Simulation summary

Sc2TiGaC [P4/mmm] | DFT (LDA) | D(E) averaged from about 0.2 eV below to about 0.2 eV above EF: 0.457 states/eV per atom
NbVW [I4mm, tetragonal], constrained to the VCrW lattice | r²SCAN+rVV10 | D(E) averaged from about 0.2 eV below to about 0.2 eV above EF: 0.768 states/eV per atom | Fermi velocity averaged over the Fermi surface: 5.902 10⁵ m/s
Hf2WAl3 [R-3m, rhombohedral], uniaxial strain ∥ [0001]: +3% | DFT-HSE06 | D(E) averaged from about 0.2 eV below to about 0.2 eV above EF: 0.466 states/eV per atom | total energy per atom referenced to zero strain: 11.86 meV per atom | uniaxial tensile stress (negative in compression): 7.041 GPa
V2MoTe6 [C2/m], -0.75% uniaxial strain along [010] | HSE06+D3(BJ) (remark: doubtful) | D(E) averaged from about 0.2 eV below to about 0.2 eV above EF: 0.235 states/eV per atom
LaAuSn [P63mc], +2% biaxial strain in the (0001) plane | DFT-HSE06 (remark: doubtful: the average over energy may be far from the value at the Fermi level itself, and can even change the other way) | D(E) averaged from about 0.2 eV below to about 0.2 eV above EF: 0.171 states/eV per atom
Cd4BiTeSBr [I-4m2, tetragonal], constrained to the Ca4BiTeSBr lattice | r²SCAN+SOC | D(E) averaged from about 0.2 eV below to about 0.2 eV above EF: 0.330 states/eV per atom
La2IrRh [Fm-3m] | r²SCAN+D3(BJ)-ATM | D(E) averaged from about 0.2 eV below to about 0.2 eV above EF: 0.505 states/eV per atom
Ti2NSb [R3m, rhombohedral] | DFT (LDA) | D(E) averaged from about 0.2 eV below to about 0.2 eV above EF: 0.497 states/eV per atom | Fermi velocity averaged over the Fermi surface: 4.708 10⁵ m/s
BaCrF6 [R-3m, rhombohedral], at a pressure of 12 GPa | DFT-PBEsol | D(E) averaged from about 0.2 eV below to about 0.2 eV above EF: 0.862 states/eV per atom | spin polarization P close to the Fermi level: 100 % | highest spin moment of any atom: 1.668 μB
Zr2WGe2Si4 [C222, orthorhombic], constrained to the Ta2WGe2Si4 lattice | DFT-PBEsol | D(E) averaged from about 0.2 eV below to about 0.2 eV above EF: 0.226 states/eV per atom
CoPt8 [I4/mmm], -0.75% biaxial strain in the (001) plane | DFT-r2SCAN | D(E) averaged from about 0.2 eV below to about 0.2 eV above EF: 1.031 states/eV per atom | spin polarization P close to the Fermi level: -16.65 % | highest spin moment of any atom: 2.340 μB | total energy per atom referenced to zero strain: 1.437 meV per atom | mean in-plane stress (negative in compression): -2.179 GPa
RuB (ruthenium monoboride) [I41md, tetragonal] | DFT-PBEsol | D(E) averaged from about 0.2 eV below to about 0.2 eV above EF: 0.636 states/eV per atom | Fermi velocity averaged over the Fermi surface: 3.151 10⁵ m/s | unscreened plasma energy averaged over polarisation directions: 4.680 eV | in-plane Drude plasma frequency: 5.065 eV | Drude ħω_p (c-axis component): 3.794 eV | direction-averaged resistivity scaling figure of merit (ρ0λ): 9.571 10⁻¹⁶ Ω m²
ZrTi2SSe5 [P3m1] | r²SCAN+rVV10 | D(E) averaged from about 0.2 eV below to about 0.2 eV above EF: 0.143 states/eV per atom
IrPd3Zn4 [P4/mmm, tetragonal] | PBEsol+SOC | D(E) averaged from about 0.2 eV below to about 0.2 eV above EF: 0.280 states/eV per atom
CuScSe2 [P4/mmm, tetragonal] | DFT-PBEsol | D(E) averaged from about 0.2 eV below to about 0.2 eV above EF: 0.363 states/eV per atom | Fermi velocity averaged over the Fermi surface: 4.688 10⁵ m/s | GH: 32.07 GPa | Young's modulus (Voigt–Reuss–Hill average): 86.02 GPa | C11: 137.6 GPa | C12: 66.71 GPa
SnTi2Te6 [C2/m, monoclinic] | HLE17 (remark: doubtful) | D(E) averaged from about 0.2 eV below to about 0.2 eV above EF: 0.458 states/eV per atom
InTeS [Cmcm, orthorhombic], at a pressure of 4.5 GPa | PBEsol+D3(BJ)+SOC (remark: doubtful: the result may owe much to the strain of another method's geometry) | D(E) averaged from about 0.2 eV below to about 0.2 eV above EF: 0.232 states/eV per atom
MoB3 (molybdenum triboride) [R-3m, rhombohedral], (0001) biaxial strain, ε∥ = +2.4%, ε⊥ = 0 | HSE12s | D(E) averaged from about 0.2 eV below to about 0.2 eV above EF: 0.102 states/eV per atom | total energy per atom referenced to zero strain: 23.58 meV per atom | mean in-plane stress (negative in compression): 16.71 GPa
W5Pb [Cmmm, orthorhombic] | DFT (LDA) | D(E) averaged from about 0.2 eV below to about 0.2 eV above EF: 0.759 states/eV per atom
MoGe2 (molybdenum digermanide) [Fddd, orthorhombic], constrained to the TiGe2 lattice | DFT (LDA) | D(E) averaged from about 0.2 eV below to about 0.2 eV above EF: 0.273 states/eV per atom
NiPdZn2As2 [P-4m2, tetragonal], uniaxial strain ∥ [100]: +0.75% | BEEF-vdW | D(E) averaged from about 0.2 eV below to about 0.2 eV above EF: 0.366 states/eV per atom | total energy per atom referenced to zero strain: 0.073 meV per atom | uniaxial tensile stress (negative in compression): 0.350 GPa
ordered Ba2Sb0.5As0.5 [P4/mmm, tetragonal] | DFT-r2SCAN | D(E) averaged from about 0.2 eV below to about 0.2 eV above EF: 0.595 states/eV per atom | unscreened plasma energy averaged over polarisation directions: 2.334 eV | in-plane Drude plasma frequency: 2.299 eV | Drude ħω_p (c-axis component): 2.402 eV | direction-averaged resistivity scaling figure of merit (ρ0λ): 39.16 10⁻¹⁶ Ω m² | ρλ figure of merit for basal-plane transport: 39.74 10⁻¹⁶ Ω m²
TiSnTe4 [P3m1, trigonal], constrained to the ZrSnTe4 lattice | vdW-DF3-opt1 | D(E) averaged from about 0.2 eV below to about 0.2 eV above EF: 0.609 states/eV per atom
Ni5Al3 [Cmmm, orthorhombic] | DFT-r2SCAN | D(E) averaged from about 0.2 eV below to about 0.2 eV above EF: 0.468 states/eV per atom | GH: 86.74 GPa | Young's modulus (Voigt–Reuss–Hill average): 225.4 GPa | VRH Poisson's ratio: 0.299 | aggregate compressional wave velocity VP: 6.645 km s⁻¹ | polycrystalline shear wave velocity: 3.557 km s⁻¹; vs measured: Young's modulus = 196 GPa